Simulation summary

Compound & Symmetry & System & Theory & Remark & Energy of formation [eV] \\
\hline
niobium digermanide & #153 & neutral antisite Nb on the Ge sublattice, in the niobium-rich limit, using a cell of 27 atoms & WC & doubtful: it includes the strain energy of another functional's geometry & 0.90 \\
AuPt3La2Si4 & #5 & neutral N interstitial, supercell size: 30 atoms, reference: pure elements & MACE-MPA-0 (machine-learned potential) & - & 0.23 \\
Cu2Al3 & P-3m1 & neutral Cu interstitial, 45-atom cell, Al-rich & r2SCAN+D3(BJ) & doubtful & 0.34 \\
tetragonal BiOBr & P4/nmm & neutral Br vacancy, 24-atom cell, from the pure elements & rev-vdW-DF2 & - & 3.18 \\
InSc5N6 & #164 & neutral antisite In on the Sc sublattice (site 1 of 3), supercell size: 36 atoms, reference: pure elements & SevenNet-l3i5 (machine-learned potential) & - & 4.62 \\
Ga3AlSb4 & Cm & neutral Sb vacancy (site 1 of 6), 32-atom cell, from the pure elements & DFT-PBEsol & - & 2.70 \\
TiN & P63/mmc & neutral N vacancy, 48-atom cell, N-rich & DFT-r2SCAN & doubtful: it includes the strain energy of another functional's geometry & 2.85 \\
ordered Hf0.25Zr0.5Ti0.25O2 & #82 & neutral O-site vacancy (3-fold site), supercell size: 24 atoms, reference: pure elements & DFT-PBE & - & 5.74 \\
AlIn5As6 & #1 & neutral In-site vacancy (site 2 of 5), supercell size: 36 atoms, reference: pure elements & r2SCAN+D4 & doubtful: it includes the strain energy of another functional's geometry & 4.06 \\
ordered Ta0.25Nb0.75P & #5 & neutral antisite P on the Ta sublattice, supercell size: 32 atoms, reference: pure elements & DFT-PBEsol & - & 4.29 \\
potassium hexahydridoplatinate & #225 & neutral K-site vacancy, supercell size: 36 atoms, reference: pure elements & AM05 & - & 4.72 \\
indium nitride & #216 & neutral In-site vacancy, in the nitrogen-rich limit, using a cell of 32 atoms & vdW-DF-cx & doubtful: it includes the strain energy of another functional's geometry & 6.19 \\
ordered W0.5Mo0.5Se0.25Te1.75 & #6 & neutral W-site vacancy (next to 2 Se, 4 Te and 2 W), supercell size: 24 atoms, reference: pure elements & r2SCAN+rVV10 & - & 2.24 \\
ordered Ga0.5Al0.5 & #6 & neutral Ga-site vacancy (next to 9 Al and 3 Ga), in the gallium-rich limit, using a cell of 32 atoms & DFT-r2SCAN & - & 0.26 \\
Al3In3As5Sb & #8 & neutral antisite Sb on the In sublattice (site 2 of 3), supercell size: 36 atoms, reference: pure elements & DFT-PBE & doubtful & 1.44 \\
rock-salt NbC & Fm-3m & neutral Nb vacancy, 54-atom cell, Nb-rich & DFT (LDA) & doubtful: it includes the strain energy of another functional's geometry & 4.75 \\
ordered Sr2Hg0.5Cd0.5Ge & #166 & neutral Sr-site vacancy (next to 1 Cd, 4 Ge and 3 Hg), supercell size: 32 atoms, reference: pure elements & rSCAN & doubtful: it includes the strain energy of another functional's geometry & 1.07 \\
strontium titanate & #194 & neutral Sr-site vacancy (9-fold site), supercell size: 30 atoms, reference: pure elements & DFT-PBEsol & - & 9.09 \\
Sn2Ag2Sr & #139 & neutral antisite Sr on the Sn sublattice, supercell size: 25 atoms, reference: pure elements & MACE-MPA-0 (machine-learned potential) & - & 0.65 \\
hexagonal close-packed aluminum & - & neutral N interstitial, 36-atom supercell at -2.4% equibiaxial strain parallel to (0001), pure elements as reservoirs & DFT-PBE & - & -0.72 \\
ordered In0.5Sc0.5N & #156 & neutral In-site vacancy, supercell size: 36 atoms, reference: pure elements & DFT-PBEsol & - & 6.73 \\
Hf4Co7Ge6 & Im-3m & neutral Hf vacancy, 34-atom cell, from the pure elements & PET-OMat-S (machine-learned potential) & - & 2.86 \\
Sn3Cd3Cu2O8 & #5 & neutral O-site vacancy (next to 1 Cu and 1 Sn), supercell size: 32 atoms, reference: pure elements & r2SCAN+D3(BJ)-ATM & doubtful: it includes the strain energy of another functional's geometry & 3.39 \\
β-indium(I) chloride & - & neutral H interstitial, in the chlorine-rich limit, using a cell of 24 atoms & PET-MAD-S 1.6 (machine-learned potential) & - & 1.42 \\
ordered MgS0.5Se0.5 & #160 & neutral Mg-site vacancy (next to 3 S and 1 Se), supercell size: 32 atoms, reference: pure elements & MACE-MPA-0 (machine-learned potential) & - & 4.77 \\
AlGa5P6 & #6 & neutral Ga-site vacancy (site 5 of 5), supercell size: 24 atoms, reference: pure elements & MACE-MPA-0 (machine-learned potential) & - & 2.83 \\
ordered In0.25Ga0.5Al0.25Sb & #1 & neutral Ga interstitial, supercell size: 32 atoms, reference: pure elements & DFT (LDA) & doubtful: it includes the strain energy of another functional's geometry & 1.21 \\
ordered AlSe0.5S0.5 & - & neutral Al-site vacancy (next to 1 Al and 3 Se) in a sheet, supercell size: 36 atoms, reference: pure elements & DFT-PBEsol & - & 2.49 \\
Si5C3 & #215 & neutral antisite Si on the C sublattice, in the silicon-rich limit, using a cell of 32 atoms & DFT-PBEsol & - & 1.04 \\
Si5C3Ge2 & #8 & neutral Si-site vacancy (site 5 of 5), supercell size: 30 atoms, reference: pure elements & PET-OMat-S (machine-learned potential) & - & -0.09 \\
Ge3Si2C & #8 & neutral C-site vacancy (next to 1 Ge and 3 Si), supercell size: 36 atoms, reference: pure elements & LAK & doubtful: it includes the strain energy of another functional's geometry & -0.29 \\
PtHfSe4 & #164 & neutral antisite Hf on the Pt sublattice, supercell size: 24 atoms, reference: pure elements & SevenNet-l3i5 (machine-learned potential) & doubtful: it includes the strain energy of another functional's geometry & -2.02 \\